low-density a-InGaZnO4 (ρ = 5.53 g/cm³), O atom (bonded to 1 In, 1 Ga and 1 Zn; 2.92 Å from the defect) at an O vacancy (charge +2; the missing O was bonded to 2 In, 1 Ga and 1 Zn; nearest metals Zn at 2.2 Å, In at 2.5 Å, In at 2.6 Å, Ga at 3.0 Å and Ga at 3.3 Å) / LAK on r2SCAN geometries (remark: such values missed their lab check; a learned potential made the glass; includes a lasting rearrangement of the glass) / C_Q (e²qQ/h) of ¹⁷O: 5.11 MHz